{"formula": "HfTe2", "sg": "P63mc, No. 186", "case": "+1% biaxial strain parallel to (0001)", "xc": "r2SCAN+rVV10", "minimum optical phonon frequency ω_min at the Γ point (imaginary modes negative) [cm-1]": 16.30}
{"formula": "Na3Ba2CaP2Bi", "sg": "Amm2", "xc": "r2SCAN+D4", "directional harmonic mean hole mass ⟨1/mh*⟩⁻¹ [m₀]": 0.372}
{"formula": "ZrSnSSe3", "sg": "Cm, No. 8", "xc": "PET-OMat-S+D3(BJ) (machine-learned potential)", "remark": "without LO-TO splitting", "highest-frequency Γ mode without LO–TO splitting [cm-1]": 300}
{"formula": "HfRuI6", "sg": "P-31m", "case": "-1.5% biaxial strain in the (0001) plane", "xc": "rVV10", "theoretical Eg [eV]": 0.99}
{"formula": "ordered Cu2CdSi0.5Ge0.5S4", "sg": "Pm, No. 6", "xc": "PET-OMat-S (machine-learned potential)", "G_VRH [GPa]": 26.92, "Young's modulus E in the Hill approximation [GPa]": 71.60, "ω_max(Γ) of the simulation cell [cm-1]": 480.1, "formation energy referenced to the Pmn21 phases of Cu2CdSiS4 and Cu2CdGeS4 [meV/atom]": 0.787, "Poisson's ratio (Voigt–Reuss–Hill average)": 0.330, "longitudinal wave velocity of the polycrystalline aggregate [km/s]": 4.929}
{"formula": "TiNbAu", "sg": "P4/nmm, No. 129", "xc": "HSE06 hybrid DFT", "remark": "without LO-TO splitting", "highest-frequency Γ mode without LO–TO splitting [cm-1]": 257}
{"formula": "CuIn3Sb2Te2", "sg": "P-4m2, No. 115", "case": "uniaxial strain ε = -3% along [100]", "xc": "rev-vdW-DF2", "remark": "doubtful: the cell isn't fully relaxed", "V/N [Å^3/atom]": 33.7}
{"formula": "AgBS2", "sg": "I-42d, No. 122", "case": "-3% biaxial strain parallel to (001)", "xc": "r2SCAN meta-GGA", "lattice strain perpendicular to the (001) planes [%]": 4.454}
{"formula": "AgCu2I4", "sg": "P-42m, No. 111", "case": "+2.4% biaxial strain parallel to (001)", "xc": "r2SCAN meta-GGA", "strain energy [meV/atom]": 2.883, "average in-plane stress (tensile positive) [GPa]": 0.586}
{"formula": "CuSbTe", "sg": "C2/c", "xc": "PET-OMat-S (machine-learned potential)", "B0 [GPa]": 31}
{"formula": "TiNbRu3Al", "sg": "Amm2", "xc": "HSE06 hybrid DFT", "minimum optical phonon frequency ω_min at the Γ point (imaginary modes negative) [cm-1]": 144.0}
{"formula": "ScBiV2O8", "sg": "I-4m2", "xc": "r2SCANh", "theoretical Eg [eV]": 3.23}